| Formula | System | Functional | Remark | Result |
|---|---|---|---|---|
| sapphire (alumina) | oxygen–aluminum divacancy ($\mathrm{V_{O}}$–$\mathrm{V_{Al}}$), ground-state configuration in each charge state | DD-r2SCAN | not checked against measurements | lowest eigenvalue of the elastic dipole tensor in charge state -1, with the Fermi level at the VBM (positive for lattice expansion) 2.3 eV; median eigenvalue of P$_{ij}$ for q = -1 and E$_F$ = E$_v$ (positive = lattice expansion) 5.7 eV; highest elastic dipole principal value for the defect with charge -1, Fermi level at the top of the valence band (expansion positive) 14.2 eV |
| aqueous-phase hydrolysis by H2O of the Si–N bond of the SiO_xN_y model cluster Si(OSiH$_3$)$_3$-NHSiH$_3$ | microsolvated by 3 additional waters, in pure water, associative channel, not the lowest located | ωB97M-V/C-PCM//B3LYP-D4 | this method missed its lab check; ωB97M-V's Si-N barriers are far below those from measured etch rates | Gibbs free energy of activation ΔG‡ at 25 °C for the greatest climb from the reactants or any previously reached minimum 99.4 kJ/mol |
| gas-phase reaction HfCl4(NH3) → HfCl4 + NH3 | - | a collision-limit estimate on ωB97M(2)//PBE0-D3(BJ) | not checked against measurements | log₁₀ of the upper-bound high-pressure-limit rate coefficient in s⁻¹ at 200 °C 6.3; log₁₀ of the upper-bound high-pressure-limit rate coefficient in s⁻¹ at 300 °C 8.1; log₁₀ of the upper-bound high-pressure-limit rate coefficient in s⁻¹ at 400 °C 9.4 |
| bare W(110) | reaction SiMe3* → SiMe2* + Me* (further dissociation; following SiMe3(NMe2) → SiMe3* + NMe2*; the grafted Si is bonded to three W of the surface), 1.13 nm² cell | RPBE//r2SCAN+rVV10 | not checked against measurements | reaction energy 0.12 eV; reaction energy for forming the product at the most favorable site found -0.23 eV |